DFT results

At the r2SCAN+rVV10 level, Ir(100) on top of Mn3Ga(001) shows a work of separation of 6.58 J/m², a shortest distance across of 2.65 Å and a contact potential of 1.44 eV.
At the r2SCAN+rVV10 level, Pb2ZrTiO6(110) [perovskite (100)] on top of InGaZnO4(11-20) shows a work of separation of 1.99 J/m², a shortest distance across of 1.93 Å and an interface dipole of -0.22 eV.
At the r2SCAN with HSE06 band edges level, Hf3Co on top of a-SiO2 (remark: a learned potential made the glass; doubtful) shows a hole barrier of 5.491 eV.
At the DFT-r2SCAN level, a Na/CdS(0001) stack shows an interface energy of -3.14 J/m².
At the r2SCAN with HSE06 band edges level, a Ni3Al/AlGaN2(10-10) stack (remark: this method failed its lab check) shows an electron barrier of 2.11 eV and a hole barrier of 2.07 eV.
At the DFT-r2SCAN level, Te_Si substitutional impurity at the CoSi2(001)∥Si(001) interface, sevenfold-coordinated variant (2D concentration of 1.69×10¹⁴ atoms per cm²) (remark: a lone dopant may differ; an idealized interface; this method failed its lab check) shows a shift of the electron barrier (doped less clean) of -0.09 eV.
At the r2SCAN+rVV10 level, CaZn2As2(0001) on top of cubic C(110) shows a shortest distance across of 2.06 Å.
According to r2SCAN+rVV10, trigonal Si3N4(10-10) on top of Mo(110) (remark: an idealized interface; this method failed its lab check) has an inverse interface capacitance with frozen ions of -1.5 m²/F and an added equivalent oxide thickness with frozen ions of -0.5 Å.
According to r2SCAN+rVV10, P-3m1 SrMg2As2(0001) on F-43m CdTe(111)B has a work of separation of 0.91 J/m², a shortest distance across of 2.51 Å and an interface dipole of 0.19 eV.
At the HSE06+SOC level, a MgS/MgSSe (Se content 12.5%) heterostructure on a (001) Zn0.1875Mg0.8125S substrate shows an electron barrier from the first layer into the second of -0.060 eV, a hole barrier from the first layer into the second of -0.284 eV, a theoretical first layer's gap of 4.558 eV and a theoretical second layer's gap of 4.214 eV.
According to r2SCAN+rVV10 with HSE06 band edges, Im-3m Ra(110) on P21/m HfS3(001) (remark: this method failed a lab check: a barrier's change between two metals on one substrate) has an electron barrier of 0.12 eV and a hole barrier of 1.82 eV.
At the DFT-r2SCAN level, a HfRu/InGaAs2(001) stack shows an interface energy of 0.85 J/m².
At the r2SCAN+rVV10 with HSE06 band edges level, CaMnO3(001) deposited on ZrSe3(001) shows a valence offset (film less substrate) of -1.30 eV and a conduction offset (film less substrate) of -0.33 eV.
At the r2SCAN with HSE06 band edges level, a FeAl/AlP(110) stack (remark: this method failed a lab check: a barrier's change between two contacts on one III–V crystal; this method failed a lab check: a barrier's change between two nitrides or other such compounds on Si or Ge) shows an electron barrier of 0.48 eV and a hole barrier of 1.78 eV.
According to r2SCAN+rVV10 with HSE06 band edges, the MoSi2(110)/1L BiOBr contact (remark: this method failed a lab check: a barrier's change between two contacts, against spectra) has a hole barrier of 3.686 eV.
At the r2SCAN+rVV10 with HSE06 band edges level, GeS(001) deposited on CuBSe2(101) shows a valence offset (film less substrate) of 0.12 eV and a conduction offset (film less substrate) of -0.54 eV.